Computed values

ligand-exchange reaction Si(CH3)4(g) + SiH3N(CH3)2(g) → Si(CH3)3(N(CH3)2)(g) + SiH3CH3(g)
functional: PW6B95-D3(BJ)//ωB97X-D3(BJ)
remark: not checked against measurements
enthalpy of reaction at 298 K: -6.5 kJ/mol

W-for-Al substitution at the Al3Sc(111)‖w-AlN(000-1) (N-terminated) coincidence interface, one solute atom per 1.16 nm², matched at 4:13 surface cells, rotated by 13.9°, AlN strained by 3.2% and 3.2%
functional: PBEsol
remark: the same calculation in r2SCAN missed its lab check; an idealized interface, with no sites tried inside the AlN; the conductor would break within itself first; the fracture surfaces are metastable
Rice-Wang ΔW_sep per solute, solute retained on the cleaved Al3Sc surface (< 0 embrittling): 0.78 eV